Computed values

crystal & symmetry & system & method & remark & common logarithm of the equilibrium pair formation constant at 100 °C (pairs over the product of unbound solutes, each normalised per host atom, at infinite dilution) & common logarithm of the equilibrium pair formation constant at 400 °C (pairs over the product of unbound solutes, each normalised per host atom, at infinite dilution) \\
\hline
Al & Fm-3m & Si-F pair (Si on Al's site and F off-centre on a vacant Al site), 108-site supercell & PBEsol on rescaled r²SCAN geometries & not checked against measurements; takes r2SCAN's k-mesh correction, which is too large for this functional; may include binding to the vacancy beside F; only an order of magnitude, with no vibrational entropy & 1.9 & 1.5 \\